DFT results

Within HSE06, In3Ga4P4As3 (R3m) (-1.5% biaxial strain in the (0001) plane) (remark: doubtful: the cell may not be fully relaxed) is found to have a computed band gap of 1.02 eV.
monoclinic GeSe₃ (P2₁/m, monoclinic) was studied in vdW-DF-C09 (remark: doubtful: the gap is so narrow that the bands may be crossed or inverted), where its computed band gap equals 0.03 eV. Measurements on GeSe3 (amorphous) find an optical gap of 2.04 eV (film, evaporated, as-deposited, Tauc plot).
monoclinic Cu₂As₂SeS (Pc, monoclinic) was studied in HSE06+D3(BJ), where its computed band gap equals 0.00 eV.
trigonal RbCrS₂O₈ (P3̄, trigonal) (shear strain of +3.6% between the [0001] and [11̄00] directions) was studied in r2SCAN, where its computed band gap equals 2.93 eV.